DFT results

Compound; Space group; Functional; Result
intermetallic NdCu2Ga2; I4/mmm, no. 139; DFT (r2SCAN); resistivity ρ at 300 K 21.6 micro-ohm cm
Li2BaW2O8 (lithium barium tungsten oxide); C2/c, no. 15; DFT (r2SCAN); "D_calc 4.99 g/cm3; energy relative to competing phases 40 meV atom⁻¹; atomisation energy per atom 5.96 eV per atom"